First-principles data

clean (100) surface of TiN, RuO4 adsorbed on a full inhibitor layer of benzaldehyde (bound by benzaldehyde → benzaldehyde*; 2.2 per nm²), slab cell with a surface area of 1.78 nm²; r2SCAN+rVV10; minimum interatomic distance between O of the adsorbed molecule and Ti of the substrate surface: 1.76 angstrom; vertical position of the precursor's Ru atom relative to the topmost non-hydrogen atom of the unperturbed layer, positive above: -1.3 angstrom; net molecular charge in the adsorbed state (Bader partitioning): -2.00 e